First-principles data

Within PBEsol, orthorhombic MoMn₂B₄ (Immm) is found to have a mean spin polarisation of a current that phonons alone scatter of 33 %, a largest spin polarisation along any direction of a current that phonons alone scatter of 46 %, a size of the mean spin polarisation of a current that phonons alone scatter of 33 % and a phonon-limited resistivity at 300 K along the best direction of 11.41 μΩ cm. orthorhombic Mn₃B₄ (Immm) was studied in PBEsol, where its mean spin polarisation of a current that phonons alone scatter equals -36 %, its largest spin polarisation along any direction of a current that phonons alone scatter equals 54 %, its size of the mean spin polarisation of a current that phonons alone scatter equals 36 % and its phonon-limited resistivity at 300 K along the best direction equals 28.51 μΩ cm. Within PBEsol, gupeiite (Fe₃Si) is found to have a mean spin polarisation of a current that phonons alone scatter of 11 %, a largest spin polarisation along any direction of a current that phonons alone scatter of 11 % and a size of the mean spin polarisation of a current that phonons alone scatter of 11 %.